AlVO3 in R-3
functional: r2SCAN+U
shear modulus of elasticity: 115 GPa
Young's modulus E: 297 GPa

orthorhombic BaCdSe₂ in Pnma
functional: r2SCAN+rVV10
theoretical density: 5.73 g cm⁻³
signed distance to the hull of all other phases (positive above): 22 meV per atom
atomization energy per atom: 3.80 eV per atom

rhombohedral Mg₂InCr₃S₈ in R3̄m
functional: HSE06
remark: without scattering by spins
lattice contribution to the a-axis thermal conductivity at room temperature (HSE06 + BTE): 11.71 W/mK
κ_lat along the b axis at room temperature from the phonon Boltzmann equation in HSE06: 11.71 W/mK
component of the lattice thermal conductivity tensor along c at room temperature (DFT-HSE06, BTE): 12.25 W/mK
isotopically pure mean κL at room temperature (HSE06, BTE): 12.02 W/mK
largest principal value of the lattice thermal conductivity tensor at room temperature (HSE06, phonon BTE): 12.25 W/mK

tetragonal Y₅AuTe₄ in I4/m
functional: r2SCAN+rVV10
volume: 28.7 Å³/atom